r2SCAN+rVV10 with HSE06 band edges predicts that erbium substituting for tungsten in tungstenite (WS2) [P63/mmc, no. 194] (remark: the carriers may be the host's own; this method missed its lab check; 4f levels left out) has a (0/-) thermodynamic transition level above the valence band edge of 0.13 eV, a (0/-) thermodynamic transition level below the conduction band edge of 1.45 eV, a (-/2-) thermodynamic transition level above the valence band edge of 0.98 eV and a (-/2-) thermodynamic transition level below the conduction band edge of 0.60 eV.